First-principles data

When potassium auride in #166 is calculated with rev-vdW-DF2, the density is 6.84 g/cm³ and the states at Fermi level is 0.255 per eV per atom.
When KLiCoS$_{2}$ in #14 (element: Co) is calculated with r2SCAN+U+V, the mean U by linear response in r2SCAN is 5.50 eV and the mean V to the ligands by linear response in r2SCAN is 0.26 eV.
We ran r²SCAN on GeMo$_{2}$Si$_{3}$N$_{8}$ in #6 and found that its net magnetic moment is 0.0 μB per atom.
When Ca$_{7}$Mg$_{6}$ in #191 is calculated with r²SCAN, the density is 1.64 g/cm³, the energy above competing phases is 65 meV/atom, the cohesive energy is 1.94 eV/atom and the states at Fermi level is 0.83 per eV per atom.